Q: What does DFT (LDA) give for bismuth at the tungsten position in scheelite-type barium tungstate (space group No. 88) (on 1 of 4 sublattice sites) (remark: doubtful: it includes the strain energy of another functional's geometry)?
A: The substitutional energy is 8.59 eV.

Task: estimate the rVV10 result for strontium at the calcium position in CaCu4In (space group No. 216) (on 1 of 4 sublattice sites) (remark: doubtful: it includes the strain energy of another functional's geometry).
Answer: substitutional energy 0.53 eV

Q: What does MACE-MPA-0 (machine-learned potential) give for iridium at the ruthenium position in W2RuNi (space group No. 123) (on 1 of 8 sublattice sites)?
A: The substitutional energy is -0.49 eV.

Q: What does hybrid DFT (HSE06) give for chlorine at the oxygen position in spinel nickel germanate (on 1 of 32 sublattice sites) (remark: doubtful: it includes the strain energy of another functional's geometry)?
A: The substitutional energy is 4.19 eV.

Q: What does r²SCAN+D3(BJ) give for tellurium at the sulfur position (next to 2 Cu and 1 V) in RbCu2VS4 (space group No. 40) (on 1 of 16 sublattice sites)?
A: The substitutional energy is 1.16 eV.

Q: What does r²SCAN+SOC give for carbon at the boron position in Ba2AgB2O6 (space group No. 12) (on 1 of 6 sublattice sites) (remark: doubtful: it includes the strain energy of another functional's geometry)?
A: The substitutional energy is 1.79 eV.

Task: estimate the hybrid DFT (HSE06) result for zirconium at the lanthanum position in LaAg2Al3 (space group No. 191) (on 1 of 9 sublattice sites) (remark: doubtful).
Answer: substitutional energy 2.01 eV

Task: estimate the r²SCAN+rVV10+SOC result for antimony at the platinum position in pyrite-type platinum pernitride (on 1 of 16 sublattice sites).
Answer: substitutional energy 2.53 eV

Q: What does PET-OMAD-S (machine-learned potential) give for lead at the vanadium position in B-vanadium(V) oxide (on 1 of 8 sublattice sites)?
A: The substitutional energy is 6.98 eV.

Task: estimate the hybrid DFT (HSE06) result for beryllium at the aluminum position (4-fold site) in dicalcium aluminate (Ca2Al2O5) (space group No. 46) (on 1 of 8 sublattice sites) (remark: doubtful: it includes the strain energy of another functional's geometry).
Answer: substitutional energy 4.27 eV

Q: What does DFT (LDA) give for calcium at the strontium position (12-fold site) in Ba11Sr3 (space group No. 12) (on 1 of 6 sublattice sites) (remark: doubtful: it includes the strain energy of another functional's geometry)?
A: The substitutional energy is 0.01 eV.

Task: estimate the hybrid DFT (HSE06) result for niobium at the silicon position in Y5Si3 (space group No. 193) (on 1 of 12 sublattice sites).
Answer: substitutional energy 4.04 eV

Q: What does DFT (r2SCAN) give for zirconium at the yttrium position in ThSi2-type yttrium disilicide (on 1 of 10 sublattice sites)?
A: The substitutional energy is 1.03 eV.

Task: estimate the DFT-PBEsol result for I substituting for Te in AgInSeTe (space group R3m) (1 in 7).
Answer: substitutional energy -0.58 eV

Task: estimate the OFR2 result for silver at the gold position (12-fold site) in MgAu5Bi (space group No. 123) (on 1 of 20 sublattice sites) (remark: doubtful: it includes the strain energy of another functional's geometry).
Answer: substitutional energy 0.17 eV

Q: What does BEEF-vdW give for platinum at the iridium position (14-fold site) in Zr3Ir4 (space group No. 148) (on 1 of 16 sublattice sites)?
A: The substitutional energy is -0.57 eV.

Task: estimate the DFT (r2SCAN) result for rhodium at the iridium position in Ir2CoGa4 (space group No. 166) (on 1 of 8 sublattice sites).
Answer: substitutional energy -0.30 eV

Q: What does SCAN+rVV10 give for Zr substituting for Ta (site 2 of 3) in Ta3Nb3W2C4 (space group P3m1) (1 in 12) (remark: doubtful: it includes the strain energy of another functional's geometry)?
A: The substitutional energy is -0.12 eV.

Task: estimate the r²SCAN+SOC result for lead at the indium position in Au2CuIn (space group No. 119) (on 1 of 9 sublattice sites) (remark: doubtful: it includes the strain energy of another functional's geometry).
Answer: substitutional energy 1.14 eV

Task: estimate the DFT-PBEsol result for hafnium at the zirconium position in ZrTi3Au4 (space group No. 99) (on 1 of 4 sublattice sites).
Answer: substitutional energy -0.04 eV

Task: estimate the DFT (r2SCAN) result for chlorine at the oxygen position in Ba2IrZnO6 (space group No. 225) (on 1 of 18 sublattice sites) (remark: not the ground state).
Answer: substitutional energy 1.83 eV

Q: What does SOGGA give for sodium at the calcium position in Ca3AlO (space group No. 221) (on 1 of 24 sublattice sites) (remark: doubtful)?
A: The substitutional energy is 1.20 eV.

Task: estimate the PET-OMat-S (machine-learned potential) result for cadmium at the bismuth position in PdSn6Bi2 (space group No. 157) (on 1 of 6 sublattice sites).
Answer: substitutional energy -0.13 eV

Task: estimate the r²SCAN+D3(BJ) result for Bi substituting for Y (8-fold site) in Y5Ge3 (space group P63/mcm) (1 in 20).
Answer: substitutional energy 1.92 eV

Q: What does DFT-PBEsol give for tellurium at the antimony position in Ga4P3Sb (space group No. 1) (on 1 of 4 sublattice sites)?
A: The substitutional energy is 0.35 eV.

Task: estimate the hybrid DFT (HSE06) result for boron at the germanium position (next to 4 Sn) in Sn5Ge7 (space group No. 143) (on 1 of 21 sublattice sites).
Answer: substitutional energy 1.03 eV

Q: What does r²SCAN+SOC give for tin at the antimony position (site 2 of 4) in In4AlAsSb4 (space group No. 44) (on 1 of 12 sublattice sites) (remark: doubtful: it includes the strain energy of another functional's geometry)?
A: The substitutional energy is 0.98 eV.

Q: What does optB88-vdW give for rhodium at the tantalum position in tantala (Ta2O5) (space group No. 65) (on 1 of 12 sublattice sites) (remark: doubtful: it includes the strain energy of another functional's geometry)?
A: The substitutional energy is 9.28 eV.

Task: estimate the r²SCAN+SOC result for niobium at the tungsten position in WMoPd4 (space group No. 123) (on 1 of 9 sublattice sites) (remark: doubtful: it includes the strain energy of another functional's geometry).
Answer: substitutional energy -1.03 eV

Task: estimate the DFT (LDA) result for bismuth at the manganese position in TlCuMnSe2 (space group No. 119) (on 1 of 5 sublattice sites) (remark: not the ground state; doubtful: it includes the strain energy of another functional's geometry).
Answer: substitutional energy 0.65 eV

Q: What does hybrid DFT (HSE06) give for nitrogen at the oxygen position (site 4 of 8) in HfTiGe2O8 (space group No. 8) (on 1 of 24 sublattice sites)?
A: The substitutional energy is 4.73 eV.

Q: What does DFT (r2SCAN) give for sulfur at the chlorine position in Rb2AgCoCl6 (space group No. 225) (on 1 of 24 sublattice sites) (remark: doubtful: the run may have ended in a false, metastable or unconverged electronic or spin state)?
A: The substitutional energy is 1.99 eV.